One triplet O2 molecule in porous organosilica glass (SiCOH) with Me/Si = 2/3 (simulation cell: Si₂₇C₁₈O₄₅H₅₄) was studied in r2SCAN on r2SCAN+rVV10 geometries (remark: not checked against measurements; the glass is a bond-switching model; the search can miss sites where the gas takes an electron or reacts), where its median over 5 cells of the minimum solution energy (relative to the free gas, negative if bound) equals -0.07 eV.
One Kr atom in densified SiO₂ glass was studied in r2SCAN+rVV10 (remark: not checked against measurements; the glass is a bond-switching model), where its median over 5 cells of the minimum solution energy (relative to the free gas, negative if bound) equals 0.23 eV and its energy of solution from the free gas into the most stable site, zero-point energy included (negative if bound, median of 5 simulation cells) equals 0.25 eV.
One Ne atom in a-SiOC (9 at.% C, H-free, Si₄₂C₁₀O₆₄ supercell) was studied in r2SCAN+rVV10 (remark: not checked against measurements; the glass is a bond-switching model), where its median over 5 cells of the minimum solution energy (relative to the free gas, negative if bound) equals -0.16 eV and its energy of solution from the free gas into the most stable site, zero-point energy included (negative if bound, median of 5 simulation cells) equals -0.15 eV.
Within rev-vdW-DF2 on r2SCAN+rVV10 geometries, one N2 molecule in hydrogenated amorphous silicon carbon nitride (SiCN:H) with 39 at.% H (model composition Si₃₆N₂₂C₂₈H₅₄) (remark: not checked against measurements; the glass is a bond-switching model) is found to have a median over 5 cells of the minimum solution energy (relative to the free gas, negative if bound) of -0.24 eV.
One CH4 molecule in hydrogenated amorphous silicon carbide (a-SiC:H, 42 at.% H, Si₄₀C₄₄H₆₀ cell) was studied in r2SCAN on r2SCAN+rVV10 geometries (remark: not checked against measurements; the glass is a bond-switching model), where its median over 5 cells of the minimum solution energy (relative to the free gas, negative if bound) equals 0.38 eV.